Crystal, Case, Method, Remark, Log10 of the desorption rate constant in s⁻¹ (200 °C), Log10 of the desorption rate constant in s⁻¹ (300 °C), Log10 of the desorption rate constant in s⁻¹ (400 °C)
Al(Me-amd)(CH3)2 adsorbed on Al/Cu-terminated η2-CuAl(001) (axes b < c < a), "Me-amd: N,N'-dimethylacetamidinate", detailed balance with unit sticking on rev-vdW-DF2, this method missed its lab check on binding energies, 1.5, 5.0, 7.4
CH3CH2CH3 adsorbed on Al/Cu-terminated θ-CuAl2(101), -, detailed balance with unit sticking on optB88-vdW//rev-vdW-DF2, the same calculation in rev-vdW-DF2 missed its lab check on binding energies, 11.7, 12.1, 12.4
CH3NCH2 adsorbed on the Al/Ru-terminated RuAl(110) surface, -, detailed balance with unit sticking on optB88-vdW//rev-vdW-DF2, the same calculation in rev-vdW-DF2 missed its lab check on binding energies, -1.0, 2.3, 4.6
adsorbed HN(CH3)2 on Al-terminated Ni2Al3(10-11), -, detailed balance with unit sticking on rev-vdW-DF2, this method missed its lab check on binding energies, 3.7, 5.9, 7.5
Zr(CH3O)(MeCp)2(CH3) adsorbed on Al-terminated D023-ZrAl3(110), -, detailed balance with unit sticking on rev-vdW-DF2, this method missed its lab check on binding energies, 7.0, 9.2, 10.7
CF2O/Rh(100) adsorption system, -, detailed balance with unit sticking on r2SCAN+rVV10//rev-vdW-DF2, "the same calculation in rev-vdW-DF2 missed its lab check on binding energies; some starts fell apart, so it may be short-lived", 5.8, 7.7, 9.1
Zn(C2H5)(acac) on Pt(111), acac: acetylacetonate, detailed balance with unit sticking on r2SCAN+rVV10//rev-vdW-DF2, "the same calculation in rev-vdW-DF2 missed its lab check on binding energies; a bond is so stretched that an adsorbate may be little more than its pieces; a pose with a barely broken bond is lower; some starts fell apart, so it may be short-lived", -14.1, -8.2, -4.0
"CH3NC(CH3)NCH2/NiSi(010) (Ni/Si-terminated, axis convention b < a < c)", -, detailed balance with unit sticking on rev-vdW-DF2, this method missed its lab check on binding energies, -20.0, -13.1, -8.2